Computed values

With B1WC, we obtain for TaRhSn in F-43m a calculated energy gap of 1.85 eV.
Calculations on Sr2CN2F2 in P-3m1, trigonal with HSE06 yield a calculated energy gap of 4.97 eV.